First-principles data

HSE predicts that Mn₂Ag₂NiO₆ (R3, no. 146) (P = 2 GPa) has a change in volume of -1.547 %.

r2SCAN+SOC gives TaZrK₂N₆ (I4/mmm, no. 139) a density of states within about 0.4 eV of the Fermi level of 0.999 states/eV per atom.

HSE gives Ba2TiSnO6 (P4/mmm) (+5.4% shear strain between [001] and [110]) a calculated band gap of 4.0 eV.

PET-OMat-S (machine-learned potential) gives LiRu₂Mn (R3̄m, no. 166) a volume of 12 Å³/atom.

r2SCAN0 predicts that KNa2Au3AsP (Cm) (R3m order) has a calculated band gap of 1.3 eV.

GGA-PBEsol gives Nb₅BaO₈ (P4/m, no. 83) a bulk modulus of 187 GPa.

mBEEF gives In₄Pt₃IrSr₂ (P4̄m2, no. 115) (P = 3 GPa) a density of states within about 0.2 eV of the Fermi level of 0.452 states/eV per atom.

rev-vdW-DF2 gives MnTiSe₄ (P2/m, no. 10) a formation energy of -0.8 eV/atom.

HSEsol predicts that Co₇Ta₂ (C2/m, no. 12) has a calculated band gap of 0.0 eV.

GGA-PBEsol predicts that Ni₃Ti₂ (Cmcm, no. 63) has a calculated band gap of 0.0 eV.

HSE gives Na2AuBi (Cmcm) (remark: doubtful: it includes the strain energy of another functional's geometry) a formation energy of -0.4 eV/atom.

r2SCAN+SOC gives Ir₇Cu (Fm3̄m, no. 225) ((001) biaxial strain, ε = -1%) a calculated band gap of 0.0 eV.

LDA (VWN) predicts that NaGdSe2 (R-3m) has a largest spin moment on one atom of 6.910 μB.

SCAN+rVV10 predicts that Sc₃As₂S (P6₃/mmc, no. 194) (remark: doubtful: it includes the strain energy of another functional's geometry) has a formation energy of -1.8 eV/atom.

rev-vdW-DF2 gives ordered Sn₀.₅Ge₀.₅Se (Pmn2₁, no. 31) (under uniaxial strain of -0.5% in the [100] direction) a volume of 25 Å³/atom.

PBEsol+U gives Zn₂Fe₃Ho (P6/mmm, no. 191) a density of states within about 0.2 eV of the Fermi level of 0.845 states/eV per atom, a spin polarisation near the Fermi level of -29.59 % and a largest spin moment on one atom of 3.838 μB.